O-site F dopant in amorphous InGaZnO (In/Ga/Zn = 2/3/1), 7-site mean, cations around the defect anion: 1 In and 1 Ga, EC − EF = 0, ref. ½F2 and ½O2 / HSE06 hybrid DFT (remark: a learned potential made the glass; not checked against measurements; some of its traps are shallow in r2SCAN, and may ionise in a larger cell) / formation energy (charge -1): 0.77 eV
N on Si's site near the interface of pseudomorphic Si0.75Ge0.25 on Si(001), 2.4 Å into the Si from interface 1, at a site bonded to 4 Si, Fermi level at the VBM of Si0.75Ge0.25, against N2 molecules and Si / HISS (remark: one site in one model; not checked against measurements) / formation energy (charge +1): 1.64 eV / formation energy (charge 0): 1.79 eV / formation energy (charge -1): 2.70 eV
Al(N(CH3)2)(C2H5) on Al-terminated D0_23 ZrAl3(110) / rev-vdW-DF2 (remark: this method missed its lab check) / formation energy (against Al(s), CH4(g), NH3(g) and H2(g)): 1.19 eV
V_O near the a-La2O3/a-HfO2 interface, 4.3 Å deep in a-HfO2 from interface 1, bonded to 3 Hf, for EF at the valence band edge of a-La2O3 and O2 molecules as the reservoir / HISS (remark: one site in one model; a nearby site is lower; a lower state of another sort isn't counted; includes a wider rearrangement of the stack; a lower structure may be missing; not checked against measurements) / formation energy (charge +2): 0.46 eV
cyclo[CCCCHCHCH] adsorbed on Si-terminated tetragonal WSi2(112) precovered with 14.5 Si per nm², 1.24 nm² cell / RPBE//rev-vdW-DF2 (remark: the same calculation in rev-vdW-DF2 missed its lab check on clean surfaces; the surface itself rearranges; the layer rearranges into a lower form than its reference; the search may have missed a lower arrangement of the layer) / formation energy (against CH4(g) and H2(g)): 8.06 eV / change in adsorption energy from the clean surface (positive if weaker): -0.07 eV
an O vacancy near the interface of amorphous HfO2 on monolayer MoS2, 5.0 Å into the amorphous HfO2 from interface 2, at a site bonded to 3 Hf, Fermi level at the VBM of monolayer MoS2, against O2 molecules / HSE06+D3(BJ) (remark: one site in one model; the defect moves or rebonds away from this site; not converged with the cell's size; a lower structure may be missing; not checked against measurements) / formation energy (charge +2): -1.59 eV
SiH3 adsorbed at Rh(111) with 2.5 nm⁻² of pre-adsorbed Me-amd, 1.57 nm² cell, Me-amd: N,N'-dimethylacetamidinate / optB88-vdW//rev-vdW-DF2 (remark: the same calculation in rev-vdW-DF2 missed its lab check on clean surfaces; a bond is so stretched that an adsorbate may be little more than its pieces) / formation energy (against SiH4(g) and H2(g)): -2.13 eV
interstitial O near the interface of monoclinic ZrO2(001) on amorphous SiO2, 3.6 Å into the monoclinic ZrO2 from interface 1, bonded to 1 O + 3 Zr at charge +2, bonded to 3 Zr at charge -2, Fermi level at the VBM of monoclinic ZrO2, against O2 molecules / HSE06 hybrid DFT (remark: one site in one model; includes a wider rearrangement of the stack; the defect moves or rebonds away from this site; its depth differs with its charge; not checked against measurements) / formation energy (charge -2): 5.05 eV
V_Si near the interface of Al2O3 on the 4H polytype of SiC, (0001) face, 5.9 Å into the 4H-SiC from interface 1, the Si face, (0001), of 4H-SiC against Al2O3, at a site bonded to 4 C, Fermi level at the VBM of 4H-SiC, against Si / r2SCAN meta-GGA (remark: one site in one model; the defect moves or rebonds away from this site; not checked against measurements) / formation energy (charge +2): 4.76 eV / formation energy (charge +1): 5.72 eV / formation energy (charge 0): 7.38 eV
CN/Ir(100) adsorption system / rev-vdW-DF2 (remark: this method missed its lab check) / formation energy (against CH4(g), NH3(g) and H2(g)): 1.57 eV
SiBr adsorbed on Sc/Si-terminated ScSi(010) (axes c < a < b) / RPBE//rev-vdW-DF2 (remark: the same calculation in rev-vdW-DF2 missed its lab check; an adsorbate has partly split; some starts fell apart, so it may be short-lived) / formation energy (against SiH4(g), HBr(g) and H2(g)): -1.64 eV
Cl at an interstitial site in amorphous In-Ga-Zn oxide (In:Ga:Zn = 3:2:1 at. ratio), at a site hosting a chloride anion at q = -1, Cl coordinated to two In (2.60 Å, 2.85 Å), EF = EC, ½Cl2 reference / DD-PBE0 (remark: a learned potential made the glass; not checked against measurements; one site in one model; includes a lasting rearrangement of the glass) / formation energy (charge -1): -0.85 eV
CCCHC(CF)O on θ-CuAl2(101), Al/Cu termination / optB88-vdW//rev-vdW-DF2 (remark: the same calculation in rev-vdW-DF2 missed its lab check) / formation energy (against CH4(g), H2O(g), HF(g) and H2(g)): 7.72 eV
interstitial carbon close to the interface of SiO2 with the (11-20) face of 4H-SiC, 0.7 Å into the 4H-SiC from interface 2, bonded to 1 C + 3 Si at charge +2, bonded to 1 C + 3 Si at charge -2, Fermi level at the VBM of 4H-SiC, against graphite / HISS (remark: one site in one model; not converged with the cell's size; its depth differs with its charge; not checked against measurements) / formation energy (charge +2): -0.28 eV
near-interfacial F_i defect in an a-Al2O3/a-InGaZnO4 stack, 0.2 Å into the amorphous Al2O3 from interface 1, bonded to 2 Al at charge +1, bonded to 3 Al at charge -1, Fermi level at the VBM of amorphous InGaZnO4, against F2 molecules / HSE06 hybrid DFT (remark: one site in one model; not checked against measurements) / formation energy (charge -1): -0.05 eV
a-In2O3 with interstitial F, site where it relaxes to a fluoride ion in the -1 charge state, d(F–In) = 2.30, 2.33, 2.35 Å, EF = EC, μ_F = ½E(F2) / DD-PBE0 (remark: a learned potential made the glass; not checked against measurements; one site in one model) / formation energy (charge -1): -2.87 eV
Si interstitial near the SiO2/Si3N4 interface, 2.4 Å into the amorphous Si3N4 from interface 1, bonded to 2 N + 1 O + 1 Si at charge +2, bonded to 2 N + 1 Si at charge -2, Fermi level at the VBM of amorphous Si3N4, against Si / HISS (remark: one site in one model; includes a wider rearrangement of the stack; the defect moves or rebonds away from this site; its depth differs with its charge; not checked against measurements) / formation energy (charge -1): 5.68 eV / formation energy (charge -2): 9.61 eV
Ni(tmeda) adsorbed on Si-terminated NiSi2(111) precovered with 15.6 Ni per nm², 1.15 nm² cell, tmeda: tetramethylethylenediamine / optB88-vdW//rev-vdW-DF2 (remark: the same calculation in rev-vdW-DF2 missed its lab check on clean surfaces) / formation energy (against Ni(s), CH4(g), NH3(g) and H2(g)): 4.09 eV / change in adsorption energy from the clean surface (positive if weaker): 0.31 eV
CH3N(CH)CH3 adsorbed on Al/Ru-terminated RuAl(110) / rev-vdW-DF2 (remark: this method missed its lab check) / formation energy (against CH4(g), NH3(g) and H2(g)): 2.23 eV
interstitial O in amorphous In-Zn-O with an In/Zn atomic ratio of 2/1, site hosting a peroxide (O₂²⁻) unit at defect charge 0, one O lying 2.11 and 2.23 Å from two In, the other 1.97 Å from Zn and 2.20 Å from In, electron chemical potential at the CBM, ½O2 reference state / DD-PBE0 (remark: a learned potential made the glass; not checked against measurements, and a related check on crystals missed; one site in one model; includes a lasting rearrangement of the glass) / formation energy (charge -2): -1.36 eV
Al(CH3) adsorbed on Al-terminated γ-TiAl(110) precovered with 11.0 C per nm², 1.37 nm² cell / rev-vdW-DF2 (remark: this method missed its lab check on clean surfaces; the surface itself rearranges; the layer rearranges into a lower form than its reference; may include a further rebuilding of the surface) / formation energy (against Al(s), CH4(g) and H2(g)): -0.86 eV / change in adsorption energy from the clean surface (positive if weaker): -0.57 eV
NH2 adsorbed on Ru(0001) already carrying 9.8 CO adsorbates per square nanometre, surface cell area 1.02 nm² / rev-vdW-DF2 (remark: this method missed its lab check on clean surfaces) / formation energy (against NH3(g) and H2(g)): -0.73 eV / change in adsorption energy from the clean surface (positive if weaker): 0.01 eV
Si2N2O/Si(001) interface with a nearby oxygen vacancy, d = 0.3 Å into a-Si2N2O from interface 1, 2 Si nearest neighbors, EF − EV(Si) = 0, O2-molecule chemical potential / HSE06 hybrid DFT (remark: one site in one model; includes a wider rearrangement of the stack; not checked against measurements) / formation energy (charge 0): 5.13 eV
atomic H adsorbed on Si-terminated CoSi2(111) precovered with 1.3 iPr-amd per nm², 1.49 nm² cell, iPr-amd: N,N'-diisopropylacetamidinate / r2SCAN+rVV10//rev-vdW-DF2 (remark: the same calculation in rev-vdW-DF2 missed its lab check on clean surfaces) / formation energy (against H2(g)): -0.50 eV
As vacancy near the Al2O3/Ga-terminated GaAs(001) interface, 1.7 Å into the GaAs from interface 1, the upper cation-terminated (001) face of GaAs against Al2O3, at a site bonded to 4 Ga, Fermi level at the VBM of GaAs, against grey As / HSE06 hybrid DFT (remark: one site in one model; the defect moves or rebonds away from this site; includes a wider rearrangement of the stack; not converged with the cell's size; not checked against measurements) / formation energy (charge +3): 2.74 eV / formation energy (charge +2): 2.31 eV
Ge vacancy near the interface of a HfO2/SiO2 bilayer on Si0.75Ge0.25(001) strained to match Si, 7.3 Å into the Si0.75Ge0.25 from interface 4, the lower (001) face of Si0.75Ge0.25 against SiO2, at a site bonded to 1 Ge + 3 Si, Fermi level at the VBM of Si0.75Ge0.25, against Ge / HSE06 hybrid DFT (remark: one site in one model; a nearby site is lower; a lower state of another sort isn't counted; not converged with the cell's size; not checked against measurements) / formation energy (charge +1): 3.44 eV
near-interfacial H_i defect in an a-Al2O3/a-SiO2 stack, distance to interface 1 = 0.7 Å, in a-SiO2, CN(O) = 1 at q = +1, CN(Al) = 2 at q = -1, EF - E_VBM(a-Al2O3) = 0, μ referenced to H2 molecules / HISS (remark: one site in one model; not checked against measurements) / formation energy (charge +1): -3.68 eV / formation energy (charge 0): 2.32 eV
CH3C(CH)NC(CH2)NC(CH2)CH3 adsorbed on Al/Cu-terminated η2-CuAl(001) (axes b < c < a) / RPBE//rev-vdW-DF2 (remark: the same calculation in rev-vdW-DF2 missed its lab check) / formation energy (against CH4(g), NH3(g) and H2(g)): 10.22 eV
SiH3SiH2/CoSi(100) adsorption system (Co/Si-terminated, 4.3 PF3/nm² preadsorbed), surface cell area 1.17 nm² / optB88-vdW//rev-vdW-DF2 (remark: the same calculation in rev-vdW-DF2 missed its lab check on clean surfaces) / formation energy (against SiH4(g) and H2(g)): -0.62 eV / change in adsorption energy from the clean surface (positive if weaker): 1.50 eV
vacant Si site near the boundary between SiO2 and a Si(111) substrate, 4-fold Si-coordinated site in Si, 3.8 Å away from interface 2, EF = EV(Si), μ from elemental Si / r2SCAN meta-GGA (remark: one site in one model; a nearby site is lower; a lower state of another sort isn't counted; includes a wider rearrangement of the stack; the defect moves or rebonds away from this site; not checked against measurements) / formation energy (charge 0): 3.68 eV
O at an interstitial site in amorphous In-Ga-Zn oxide (In:Ga:Zn = 10:1:1 at. ratio), site stable as a peroxide at charge 0, O coordinated by In (2.23 Å) and In (2.25 Å), its partner O by Zn (1.97 Å), In (2.26 Å) and In (2.41 Å), with EF at the CBM and the chemical potential taken from ½O2 / HSE06 (relaxed in HSE06) (remark: a learned potential made the glass; not checked against measurements, and a related check on crystals missed; one site in one model) / formation energy (charge -2): 0.03 eV
As vacancy in the interfacial region of pseudomorphic Al0.25Ga0.75As on GaAs(001), 7.8 Å into the Al0.25Ga0.75As from interface 2, at a site bonded to 1 Al + 3 Ga, Fermi level at the VBM of GaAs, against grey As / HSE06 hybrid DFT (remark: one site in one model; not checked against measurements) / formation energy (charge +3): 3.46 eV / formation energy (charge +2): 3.48 eV / formation energy (charge +1): 3.17 eV / formation energy (charge 0): 3.84 eV / formation energy (charge -1): 4.46 eV